Calculated properties

Compound, Symmetry, System, Functional, Remark, Result
intermetallic NbMo₃, R3̄m, "(0001) surface, slab thickness = 3.7 Å", PBEsol, -, DOS within ~0.2 eV of E_F 0.976 states/eV per atom
Bi3Se3O, P63/m, "(0001) surface, 6.0 Å film", GAM, -, DOS within ~0.2 eV of E_F 0.513 states/eV per atom
Y3C2, R-3m, "(11-20) surface, 5.4 Å film", AM05, -, DOS within ~0.2 eV of E_F 0.470 states/eV per atom
intermetallic Ti₃Cu₂, I4/mmm, "(101) surface, slab thickness = 12.0 Å", HSE06, -, DOS within ~0.2 eV of E_F 0.647 states/eV per atom
SrIrGe3, I4mm, "(100) surface, 13.3 Å film", r2SCAN, -, DOS within ~0.2 eV of E_F 0.415 states/eV per atom
AlB2-type YB₂, P6/mmm, -, LDA, -, DOS within ~0.2 eV of E_F 0.337 states/eV per atom; average v_F 5.929 10⁵ m/s
intermetallic Ba₃Au₄, -, "(010) slab, around 12 Å in thickness", r2SCAN, -, DOS within ~0.2 eV of E_F 0.549 states/eV per atom
HfTaGe (hafnium tantalum germanide), I4/mmm, "(001) surface, slab thickness = 14.6 Å", HISS, -, DOS within ~0.2 eV of E_F 0.307 states/eV per atom
intermetallic TiCoPtGa, -, "(100) slab, about 10 Å thick, with lead in place of the outermost gallium", HSE06, -, DOS within ~0.2 eV of E_F 0.518 states/eV per atom
intermetallic Rh₂Sn, Pnma, "(001) surface, slab thickness = 12.0 Å", SOGGA, -, DOS within ~0.2 eV of E_F 0.947 states/eV per atom
EuNiSi₂ (europium nickel silicide), Cmcm, -, PBEsol+U+SOC, not the ground state, DOS within ~0.2 eV of E_F 0.497 states/eV per atom; maximum site-projected spin moment 6.600 μ_B; maximum on-site orbital magnetic moment (absolute value) 0.128 μ_B
Hf2ZrNbN3, R3m, "(11-20) surface, 7.9 Å film", r²SCAN+rVV10+SOC, -, DOS within ~0.2 eV of E_F 0.516 states/eV per atom
intermetallic Fe₅Co₄Ni, P4/m, "(101) surface, slab thickness = 10.3 Å", r2SCAN, -, DOS within ~0.2 eV of E_F 0.548 states/eV per atom; electron spin polarization in an energy window around E_F -55.00 %; maximum site-projected spin moment 3.232 μ_B
Ba4AgGe, C2/c, "(001) surface, 12.3 Å film", HSE06, -, DOS within ~0.2 eV of E_F 0.827 states/eV per atom
Ti4Ag3, I4/mmm, "(110) surface, 10.2 Å film", r²SCAN+rVV10, -, DOS within ~0.2 eV of E_F 1.165 states/eV per atom
intermetallic NiAu₃, P4/mmm, "(110) surface, slab thickness = 8.2 Å", r2SCAN, doubtful, DOS within ~0.2 eV of E_F 0.983 states/eV per atom
FeGe2, -, "(100) film, about 9 Å thick, with Pb for the outermost Ge", r2SCAN, -, DOS within ~0.2 eV of E_F 0.487 states/eV per atom; electron spin polarization in an energy window around E_F -17.90 %; maximum site-projected spin moment 2.397 μ_B
mitrofanovite Pt₃Te₄, -, "(112̄0) surface, slab thickness = 8.0 Å", MS-B86bl, -, DOS within ~0.2 eV of E_F 0.351 states/eV per atom
Ti₆CSb₂, Fm3̄m, "(101) surface, slab thickness = 19.1 Å", BEEF-vdW, -, DOS within ~0.2 eV of E_F 1.065 states/eV per atom
intermetallic BaPdZn₂, Cmcm, -, HSE06, -, DOS within ~0.2 eV of E_F 0.405 states/eV per atom
intermetallic Ti₅NbZn₆, Immm, "(001) surface, slab thickness = 11.9 Å", PBEsol, -, DOS within ~0.2 eV of E_F 0.925 states/eV per atom; electron spin polarization in an energy window around E_F -5.81 %; maximum site-projected spin moment 0.756 μ_B
LaYCu2Si2, -, "(11-20) film, about 8 Å thick (on the ordered crystal's own axes), with Ni for the outermost Cu", PBEsol, -, DOS within ~0.2 eV of E_F 0.644 states/eV per atom
intermetallic Y₅Ir₂, -, "(001) slab, around 7 Å in thickness", PBEsol, -, DOS within ~0.2 eV of E_F 1.049 states/eV per atom
intermetallic BaAg₃In, -, "(100) slab, around 8 Å in thickness", HSE06, -, DOS within ~0.2 eV of E_F 0.540 states/eV per atom